Calculations on TlSbS2 (C2/c, No. 15) with DFT (r2SCAN) yield a theoretical density of 5.70 g/cm³, a ΔE vs. competing phases of 18 meV/atom and a cohesion energy of 3.04 eV atom⁻¹. In the lab, TlSbS2 (weissbergite, P-1) shows a density of 5.79 g/cm³.
With DFT-PBEsol, we obtain for VSiB (Cmcm, No. 63) a theoretical density of 5.04 g/cm³, a ΔE vs. competing phases of 21 meV/atom and a total density of states (TDOS) at EF of 0.21 per eV per atom.
With r2SCAN+U, we obtain for NiCo2As2O8 (P21/c, No. 14) a theoretical density of 4.91 g/cm³ and a ΔE vs. competing phases of 12 meV/atom.
With DFT (r2SCAN), we obtain for Mg2CaN2 (P-3m1, No. 164) a theoretical density of 2.96 g/cm³, a ΔE vs. competing phases of -48 meV/atom and a cohesion energy of 4.00 eV atom⁻¹.
Calculations on Al5Cu (Cmcm, No. 63) with r2SCAN+rVV10 yield a theoretical density of 3.67 g/cm³, a ΔE vs. competing phases of 80 meV/atom, a cohesion energy of 3.83 eV atom⁻¹ and a total density of states (TDOS) at EF of 0.33 per eV per atom.
Calculations on Cs5SiAs3 (P-62m, No. 189) with DFT (r2SCAN) yield a theoretical density of 3.56 g/cm³, a ΔE vs. competing phases of 92 meV/atom, a cohesion energy of 2.35 eV atom⁻¹ and a total density of states (TDOS) at EF of 0.08 per eV per atom.
Calculations on Nb3N4 (I-43m, No. 217) with DFT (r2SCAN) yield a theoretical density of 6.79 g/cm³, a ΔE vs. competing phases of 172 meV/atom, a cohesion energy of 6.54 eV atom⁻¹ and a total density of states (TDOS) at EF of 0.47 per eV per atom.
With DFT (r2SCAN), we obtain for Cs2Ir2AlAs2Se2 (P-4m2) a theoretical density of 6.81 g/cm³, a ΔE vs. competing phases of 122 meV/atom, a cohesion energy of 4.21 eV atom⁻¹ and a total density of states (TDOS) at EF of 0.14 per eV per atom.
Calculations on ZrMoC2 (R3m) with DFT (r2SCAN) yield a theoretical density of 7.55 g/cm³, a ΔE vs. competing phases of 129 meV/atom, a cohesion energy of 7.09 eV atom⁻¹ and a total density of states (TDOS) at EF of 0.21 per eV per atom.
With DFT (r2SCAN), we obtain for La3Au3Sb4 (I-43d) a theoretical density of 9.34 g/cm³, a ΔE vs. competing phases of -69 meV/atom and a cohesion energy of 4.30 eV atom⁻¹.
With rev-vdW-DF2, we obtain for InC3Br (R-3m, No. 166) a theoretical density of 3.56 g/cm³ and a ΔE vs. competing phases of 80 meV/atom.
Calculations on VNbAl4Li2N8 (P21, No. 4) with DFT (r2SCAN) yield a theoretical density of 3.55 g/cm³, a ΔE vs. competing phases of 38 meV/atom and a cohesion energy of 5.50 eV atom⁻¹.
Calculations on BiSe (C2/m, No. 12) with HSE06+D3 yield a theoretical density of 7.62 g/cm³. Experimentally, BiSe (nevskite, P-3m1) has a density of 8.31 g/cm³.
Calculations on NF3·HF (Cm, No. 8) (NSP calculation) with r2SCAN+rVV10 yield a theoretical density of 2.06 g/cm³ and a cohesion energy of 2.67 eV atom⁻¹.
Calculations on MoTaBa2O6 (Fm-3m, No. 225) with r2SCAN+U yield a theoretical density of 7.71 g/cm³ and a ΔE vs. competing phases of -72 meV/atom.
Calculations on CaGe5P6Se17S (Pc) with r2SCAN+rVV10 yield a theoretical density of 4.35 g/cm³, a ΔE vs. competing phases of 51 meV/atom and a cohesion energy of 3.41 eV atom⁻¹.
With DFT (r2SCAN), we obtain for PbRaO3 (Pm-3m, No. 221) a theoretical density of 9.78 g/cm³, a ΔE vs. competing phases of -25 meV/atom, a cohesion energy of 4.38 eV atom⁻¹ and a total density of states (TDOS) at EF of 0.13 per eV per atom.
Calculations on Cs2WO2Cl4 (Imm2) with DFT (r2SCAN) yield a theoretical density of 3.98 g/cm³, a ΔE vs. competing phases of -15 meV/atom and a cohesion energy of 4.25 eV atom⁻¹.
With DFT (r2SCAN), we obtain for WO3 (R-3c, No. 167) a theoretical density of 7.37 g/cm³, a ΔE vs. competing phases of 40 meV/atom and a cohesion energy of 6.40 eV atom⁻¹. As measured, WO3 (P21/c) has a density of 7.16 g/cm³ (crystalline, approximate) and a cohesive energy of 2439.8 kJ/mol (atomisation enthalpy at 298 K).
Calculations on OsSi7 (R-3, No. 148) with DFT (r2SCAN) yield a theoretical density of 4.98 g/cm³, a ΔE vs. competing phases of 204 meV/atom and a cohesion energy of 5.08 eV atom⁻¹.
Calculations on AuSr2O3 (C2/m, No. 12) with r2SCAN+rVV10 yield a theoretical density of 7.33 g/cm³, a ΔE vs. competing phases of 57 meV/atom and a cohesion energy of 4.84 eV atom⁻¹.
Calculations on post-titanite CaGe2O5 with DFT (r2SCAN) yield a theoretical density of 5.08 g/cm³, a ΔE vs. competing phases of -12 meV/atom and a cohesion energy of 5.29 eV atom⁻¹. In the lab, CaGe2O5 (phase not stated) shows a density of 4.86 g/cm³.
Calculations on 2H-NbSe2 (P63/mmc) with r2SCAN+rVV10 yield a theoretical density of 6.22 g/cm³, a cohesion energy of 5.07 eV atom⁻¹ and a total density of states (TDOS) at EF of 0.335 per eV per atom. Measurements on NbSe2 (P63/mmc) find a density of 6.28 g/cm³.
Calculations on MoPt2-type Ni2Cr with DFT (r2SCAN) yield a theoretical density of 8.44 g/cm³, a ΔE vs. competing phases of 12 meV/atom, a cohesion energy of 4.25 eV atom⁻¹ and a total density of states (TDOS) at EF of 0.91 per eV per atom.